Calculated properties

DFT-PBEsol predicts that Na at an interstitial site in zinc blende GeSi (F-43m, #216) (ordered model, charge +1) has a nearest-neighbor Na–Ge distance (4 Ge atoms) of 2.56 Å, a radial force constant kr between Na and each of its 4 nearest Ge neighbours of 4.1 eV/Å², a nearest-neighbor Na–Si distance (6 Si atoms) of 2.83 Å and a radial force constant kr between Na and each of its 6 nearest Si neighbours of 1.8 eV/Å².